At the GGA-PBEsol level, the (100) surface of Ba2AgSbO6 (I4/m) (11.2 Å film) shows a computed E_g of 0.17 eV.
At the r2SCAN+rVV10 level, a substitutional Sb impurity at the Al site in cubic Al2Pd (Fm-3m, cubic) (1 in every 32 substituted) (remark: doubtful) shows a density of states within about 0.4 eV of the Fermi energy of 0.318 states/eV per atom.
According to HSE, orthorhombic ordered CaPb2TeSe1.5S0.5 (Pmmm, orthorhombic) has a median of the optical transition energies of 3.801 eV and a mixing energy relative to Ca2Pb4Te3Se3 and Ca2Pb4Se3S3 in the Pmmm structure of 3.894 meV per atom.
At the r²SCAN level, a substitutional Te impurity at the S site in tetragonal Cd2HgS2Se (I-4m2, tetragonal) (1 in every 10 substituted) shows an a-axis lattice constant of 4.266 angstrom, a c of 18.04 angstrom, a ⟨d⟩ from the doped site to its 4 NNs of 2.796 angstrom and a lattice volume change on a per-atom basis of 2.120 %.
At the vdW-DF3-opt2 level, AgCu7 (I4/mmm) (remark: doubtful: it includes the strain energy of another functional's geometry) shows a formation energy per atom of 0.05 eV/atom.
According to TASK, Sr substituting for In in InSiTe3 (P-31m) (25% Sr) has a computed largest spacing between adjacent energy levels near the Fermi level of 1.104 eV and a computed highest occupied to lowest unoccupied eigenvalue gap of 0.000 eV.
At the GGA-PBEsol level, tetragonal Ir4Ti4Zr5(101) surface (I4/m, tetragonal) (4.0-Å-thick slab) shows an electron work function of 3.28 eV.
According to HSE, an isolated sheet of triclinic AsS2Tl (P-1, triclinic) (2 layers thick) has a CBM depth below vacuum of 3.33 eV.
According to r2SCAN+D3(BJ), a neutral Li antisite on the Zn site in tetragonal GaLiO4Zn2 (I-42m, tetragonal) (supercell size: 32 atoms, reference: pure elements) has an energy of formation of 1.15 eV.
According to rev-vdW-DF2, monoclinic Hf2Se6Zr (C2/m, monoclinic) (remark: doubtful: the gap is so narrow that the bands may be inverted) has a hole effective mass (harmonic mean over directions) of 0.277 m_e.
At the GGA-PBEsol level, a neutral Ga vacancy defect (11-fold site) in rhombohedral Ga8Pt6Si (R-3, rhombohedral) (supercell size: 30 atoms, reference: pure elements) shows an energy of formation of 1.17 eV.
At the SOGGA11 level, a neutral Se vacancy defect (site 1 of 3) in rhombohedral ordered MoSe1.5Te0.5 (R3m, rhombohedral) (supercell size: 24 atoms, reference: pure elements) (remark: doubtful: it includes the strain energy of another functional's geometry) shows an energy of formation of 2.55 eV.
According to HSE, monoclinic N3WY(010) surface (C2/m, monoclinic) (5.3-Å-thick slab) has an IP of 5.69 eV.
At the r²SCAN level, rhombohedral ordered InP0.25As0.75(11-20) surface (R-3m, rhombohedral) (9.9-Å-thick slab) shows a mean nearest-neighbor separation of 2.704 angstrom, a distance between the top and bottom atomic planes of the slab of 8.499 angstrom and a shortest interatomic distance of 2.593 angstrom.
At the TM level, Al4N2PAs (Cm) shows a density of states within about 0.4 eV of the Fermi energy of 0.100 states/eV per atom.
According to optB88-vdW, a sheet of WMo4S10 (Cm) (2 layers) has a conduction-band effective mass of 0.44 m_e.
According to SevenNet-0 (machine-learned potential), Zr2Ni4ZnAl (P-3m1) has a C44 of 34.30 GPa, a Poisson's ratio (Voigt–Reuss–Hill average) of 0.391, a longitudinal wave velocity of the polycrystalline aggregate of 5.290 km/s, a speed of sound (shear waves, polycrystal) of 2.242 km/s and a θ_D from elastic constants of 307.4 K.
At the GGA-PBEsol level, the (001) surface of alpha-cristobalite BeF2 (P41212) (8.3 Å film) shows an IP of 9.40 eV.
At the SevenNet-l3i5 (machine-learned potential) level, Zr2Ni2GeSb (I-42d) shows a C44 of 30.68 GPa, a Poisson's ratio (Voigt–Reuss–Hill average) of 0.372, a longitudinal wave velocity of the polycrystalline aggregate of 5.051 km/s, a speed of sound (shear waves, polycrystal) of 2.282 km/s and a θ_D from elastic constants of 289.4 K.
At the OFR2 level, Au substituting for Zn in ZnIn2SnAs4 (I-42m) (1 in 4) (remark: doubtful: it includes the strain energy of another functional's geometry) shows an energy of substitution of 1.17 eV.
According to PBEsol+DMFT, the (10-10) surface of RbVBr3 (P63/mmc) (12.7 Å film) has a largest long-lived d-shell local moment in the paramagnetic state of 2.967 Bohr magnetons and a maximum instantaneous local moment of a d shell of 3.051 Bohr magnetons.
At the HSE level, a neutral Sn vacancy defect (site 2 of 2) in orthorhombic BaO3Sn2 (Pca2_1, orthorhombic) (24 atoms/cell) shows a computed largest spacing between adjacent energy levels near the Fermi level of 1.483 eV and a computed highest occupied to lowest unoccupied eigenvalue gap of 0.140 eV.
According to HISS, melilite-type Ba2CuGe2O7(100) surface (8.5-Å-thick slab) has a maximum atom-resolved spin moment of 0.712 Bohr magnetons.
At the BEEF-vdW level, Ge substituting for Ga (next to 5 Ga) in CePdGa6 (P4/mmm) (1 in 24) (remark: doubtful: it includes the strain energy of another functional's geometry) shows an energy of substitution of 0.11 eV.
According to GGA-PBEsol, orthorhombic Cd2OSe(100) surface (Pnma, orthorhombic) (6.0-Å-thick slab) has a CBM depth below vacuum of 4.57 eV.
At the GGA-PBEsol level, the (11-20) surface of Mg4PtPdGe2 (P-6m2) (4.4 Å film) shows a surface energy per unit area of 1.04 J/m².
At the vdW-DF2 level, the (110) surface of AgBi3O4Br2 (Amm2) (3.9 Å film) shows a CBM depth below vacuum of 4.01 eV.
According to MACE-MPA-0 (machine-learned potential), orthorhombic FeMn5 (Cmmm, orthorhombic) has a min. optical phonon freq. at Γ (imag. as negative) of 66.18 cm-1.
According to HSE, neutral interstitial Mo in monoclinic Mo2Se8TaW (Cm, monoclinic) (supercell size: 24 atoms, reference: pure elements) (remark: doubtful: it includes the strain energy of another functional's geometry) has an energy of formation of 1.30 eV.
At the GGA-PBEsol level, tetragonal ordered ZnS0.75Te0.25 (I-42m, tetragonal) shows a hole effective mass (harmonic mean over directions) of 0.306 m_e, a Hill shear modulus of 31.27 GPa, an aggregate Young's modulus Y (VRH) of 81.72 GPa, a C11 of 96.62 GPa, a C12 of 57.21 GPa and a C13 of 57.67 GPa.
At the r²SCAN level, monoclinic ordered Sn3.5Ge0.5Si3C (Pm, monoclinic) shows a cell volume per atom of 23.6 Å3/atom.
At the WC level, cubic Cr2Ti (Fd-3m, cubic) shows a density of states within about 0.4 eV of the Fermi energy of 0.670 states/eV per atom.